Crystal  Space group  System  Method  E_form [eV]
MgSb4Se7  C2/m  neutral missing antimony atom, μ_Sb at the Sb-rich limit  r2SCAN+rVV10  1.36
N2ScW  P-1  neutral missing tungsten atom, μ_W at the W-rich limit  r2SCAN+rVV10  0.46
O6PdV2  P-1  neutral missing oxygen atom, μ_O at the O-rich limit  r²SCAN  2.65
Cu2Se2SiTe2Zn  C2  neutral missing copper atom, μ_Cu at the Cu-rich limit  r²SCAN  0.04
PtScSi  Pnma  neutral missing platinum atom, μ_Pt at the Pt-rich limit  r²SCAN  3.50
LaNbN2  Pnma  neutral N vacancy, N-rich  r²SCAN  3.29
Ba3ZnNb2O9  P-3m1  neutral Nb vacancy, Nb-rich  r²SCAN  13.70
sulvanite-type Cu3Te4V  -  neutral missing tellurium atom, μ_Te at the Te-rich limit  r2SCAN+rVV10  3.50
LaMg10Pd2  Fmmm  neutral missing palladium atom, μ_Pd at the Pd-rich limit  r²SCAN  2.53
AuCdCsS2  Cmme  neutral missing cadmium atom, μ_Cd at the Cd-rich limit  r2SCAN+rVV10  3.01
Mn5V4O12  C2/c  neutral V vacancy, V-rich  r2SCAN+U  3.61
Ga2S2Te  I41md  neutral missing sulfur atom, μ_S at the S-rich limit  r2SCAN+rVV10  2.64
GaO6Pr3  Cmc21  neutral missing oxygen atom, μ_O at the O-rich limit  r2SCAN+rVV10  5.13
langasite-type Ba3Ga3O14Si2Ta  -  neutral missing oxygen atom, μ_O at the O-rich limit  r²SCAN  4.93
Li2PtSb  F-43m  neutral missing antimony atom, μ_Sb at the Sb-rich limit  r²SCAN  1.27
Cu2GeSTe3Zn  Cm  neutral missing sulfur atom, μ_S at the S-rich limit  r2SCAN+rVV10  2.70
HfLaPd6  P4/mmm  neutral missing palladium atom, μ_Pd at the Pd-rich limit  r²SCAN  1.27
InSeTe2  P21/m  neutral missing indium atom, μ_In at the In-rich limit  r2SCAN+rVV10  1.44
ε-Ag2O11V4  -  neutral missing oxygen atom, μ_O at the O-rich limit  r²SCAN  1.40
ordered Mg0.75Zn0.25S  P3m1  neutral missing zinc atom, μ_Zn at the Zn-rich limit  r²SCAN  4.70
ordered Ge0.125Si0.875  P-43m  neutral missing silicon atom, μ_Si at the Si-rich limit  r²SCAN  3.84
PdSn3  Cmce  neutral Sn vacancy, Sn-rich  PBEsol  0.93
KInTe2  I4/mcm  neutral In vacancy, In-rich  r2SCAN+rVV10  3.43
V2GaN  P63/mmc  neutral N vacancy, N-rich  r²SCAN  2.73